DFT results

crystal; method; remark; result
Pna2_1 ZnGeN2(010) deposited on Pnma CaTiO3(010); r²SCAN+rVV10; -; "work per unit area to separate the interface into two free surfaces 2.34 J m⁻²; minimum interfacial distance 1.88 Å; interface dipole 0.363 eV"
F-43m InP(100) with a F-43m TiPtGe(100) overlayer, coincidence cell 2; r²SCAN+rVV10 with HSE06 band edges; -; "Ev(film) - Ev(substrate) -0.0202 eV; Ec(film) - Ec(substrate) 0.102 eV"
Fm-3m K2Pt(110) on F-43m InP(110); r²SCAN+rVV10; -; "work per unit area to separate the interface into two free surfaces 1.09 J m⁻²; minimum interfacial distance 2.30 Å; interface dipole -2.46 eV"
Pnma Sb2S3(100) deposited on P2_1/c Pb2O3(100); r²SCAN+rVV10; -; "work per unit area to separate the interface into two free surfaces 0.419 J m⁻²; minimum interfacial distance 2.00 Å; interface dipole 1.08 eV"
P-3m1 Sb2Te(0001) deposited on Fm-3m Cu(111), coincidence cell 2; r²SCAN+rVV10; -; "work per unit area to separate the interface into two free surfaces 1.35 J m⁻²; minimum interfacial distance 2.47 Å; junction contact potential -0.445 eV"
Fd-3m Si(110) with a Pnma CaSnO3(010) overlayer; r²SCAN+rVV10 with HSE06 band edges; -; "Ev(film) - Ev(substrate) -2.97 eV; Ec(film) - Ec(substrate) 0.125 eV"
MgAl2S4/PdSe2 bilayer; r²SCAN+rVV10 with HSE06 band edges; -; Ec(top layer) - Ec(bottom layer) 0.748 eV
Im-3m Na(110)/R-3c FeBO3(10-14); r²SCAN+rVV10 with HSE06 band edges; this method failed a lab check: a barrier's change between two metals on one substrate; "φBn 1.03 eV; φBp 2.70 eV"
Cmcm BaCu4S3(010) deposited on P4/nmm LaOCl(001); r²SCAN+rVV10; -; "work per unit area to separate the interface into two free surfaces 0.328 J m⁻²; minimum interfacial distance 3.03 Å; interface dipole -0.222 eV"
MgI2/WSe2 bilayer; r²SCAN+rVV10 with HSE06 band edges; this method failed a lab check: barrier for holes; Ev(bottom layer) - Ev(top layer) 1.54 eV
P6/mmm LaZn5(10-10) on Cmcm ScSi(010); r²SCAN+rVV10; -; "work per unit area to separate the interface into two free surfaces 2.40 J m⁻²; minimum interfacial distance 2.46 Å; junction contact potential 1.47 eV"
Immm RbO(011) deposited on R-3c Al2O3(0001); r²SCAN+rVV10; -; "work per unit area to separate the interface into two free surfaces 1.29 J m⁻²; minimum interfacial distance 1.78 Å; interface dipole -2.50 eV"